Calculated properties

Compound, Symmetry, Method, Remark, "Energy of mixing ΔE_mix (reference states: Cs₂LaRuO₆ and Na₂LaRuO₆, both in space group Fm3̄m) [meV per atom]"
CsNa3La2Ru2O12, P-4m2, N12, doubtful: the cell and its end members may not have kept one structure, 1.032